Calculated properties

An O atom (neighbours Ga at 1.80 Å (which has 4 O), Zn at 1.94 Å (4 O), Zn at 1.99 Å (5 O); 3.3 Å from the defect) at an O vacancy (charge 0; the missing O was bonded to 2 In, 1 Ga and 1 Zn; nearest metals Ga at 1.5 Å, Zn at 1.8 Å, In at 2.0 Å, In at 2.5 Å and Zn at 3.3 Å) in a-InGaZnO₄ model prepared by cooling at 3 K/ps was studied in r2SCAN ΔSCF (remark: not checked against measurements; a learned potential made the glass), where its oxygen 1s core-level binding energy minus its mean value in the film without defects equals -0.24 eV.
Within PBEsol ΔSCF on r2SCAN+rVV10 geometries, an O atom (in C7H19HfN2O; bonded to C and Hf; accepting an H bond from O) of the adsorbed product of the step O-Hf(NEtMe)3* + MeOH → O-Hf(NEtMe)2(OMe)* + HNEtMe (earlier: Hf(NEtMe)4 binds at O-H and loses NEtMe as HNEtMe) on low-cristobalite SiO₂ (101) facet terminated by single silanols at 4.9/nm² (adsorbate coverage of 0.61 per nm²) (remark: not checked against measurements; the product may have lower forms) is found to have an O 1s core-level shift (CLS) with respect to O bonded to H and C in gas-phase MeOH of -2.29 eV.
Within r2SCAN ΔSCF on HSE06 geometries, an O atom (bonded to 2 Si at 1.63 to 1.64 Å with an angle of 158°; 2.6 Å from the defect's centre; 0.1 Å into the Si from the Si/SiO2 interface at the channel's upper face) at interstitial H (charge 0; spin moment 1 μB; 0.2 Å into the Si from the Si/SiO2 interface at the channel's upper face) in a stack of HfO2/SiO2 on Si(001) (remark: atoms' shifts narrowly missed their lab check; one small model of the interface; the mean of any spin-split line; includes this model's interface dipole) is found to have an O 1s binding energy shift with respect to the average peak position within the amorphous SiO₂ on top of the channel without the defect of -0.84 eV.
Within r2SCAN ΔSCF on r2SCAN+rVV10 geometries, an O atom (bonded to C, and to Hf of the surface; one of 2 alike) of intact adsorbed CO2 on bare monoclinic HfO2(-111) (coverage 0.76 per nm²) (remark: not checked against measurements) is found to have an O 1s binding energy shift relative to O bonded to C in gas-phase CO₂ of -4.72 eV, an O 1s initial-state shift vs. C-bound O in CO₂(g) of -2.04 eV and an O 1s core-level shift minus its initial-state part, relative to O bonded to C in gas-phase CO₂ of -2.68 eV.
Within PBEsol ΔSCF on r2SCAN+rVV10 geometries, an O atom (bonded to Mo, and to Ru of the surface; one of 2 alike) of intact adsorbed MoO2Cl2 on bare Ru(0001) (coverage 0.99 per nm²) (remark: not checked against measurements; partly dissociated, with a bond stretched by over 18%; at best metastable, as a reacted form is lower) is found to have an O 1s binding energy shift relative to O bonded to Mo in gas-phase MoO₂Cl₂ (work function of the adsorbate-free surface added) of -3.25 eV.
An O atom (bonded to 3 Hf at 2.02 to 2.18 Å; 3.6 Å from the defect's centre; 3.0 Å into the amorphous HfO2 from the interface) at an O vacancy (charge 0; 0.9 Å into the amorphous HfO2 from the interface) in a stack of HfO2 on Si(001) was studied in PBEsol ΔSCF on HSE06 geometries (remark: atoms' shifts narrowly missed their lab check; one small model of the interface), where its O 1s core-level shift relative to the same atom in the defect-free structure equals 0.07 eV, its O 1s chemical shift due to initial-state effects, relative to the same atom in the defect-free system equals 0.12 eV and its core-hole screening contribution to the O 1s shift with respect to the same atom in the absence of the defect equals -0.05 eV.
Within r2SCAN ΔSCF on HSE06 geometries, an O atom (bonded to 3 La at 2.30 to 2.35 Å; 6.3 Å into the amorphous La2O3 from the interface) in a stack of a-La₂O₃-coated a-HfO₂ (remark: atoms' shifts narrowly missed their lab check; one small model of the interface) is found to have an O 1s chemical shift from the average binding energy in the bulk-like region of the amorphous La₂O₃ of -0.22 eV.
An O atom (bonded to F and 2 Al of the surface) of reacted atomic O (turned into FO (with F from the slab, on Al)) on fluorinated (0001) surface of α-Al₂O₃ with a bridging F density of 15.3 nm⁻² (adsorbate coverage of 0.73 per nm²) was studied in HSE06 ΔSCF on r2SCAN+rVV10 geometries (remark: not checked against measurements; other products may be lower; less sure, as electrons probably drifted into a level that the hole pulls down), where its XPS chemical shift of O 1s vs. O bonded to 2 H in H₂O(g) equals 0.89 eV.
An O atom (neighbours Ga at 1.94 Å (which has 4 O), Zn at 2.06 Å (5 O), In at 2.07 Å (6 O), In at 2.23 Å (5 O)) in a-In–Ga–Zn–O with cation ratio In:Ga:Zn = 2:1:1 (quenched sample no. 4, free of defects) was studied in r2SCAN ΔSCF (remark: not checked against measurements; a learned potential made the glass), where its oxygen 1s core-level binding energy minus its mean value in the film without defects equals 0.13 eV.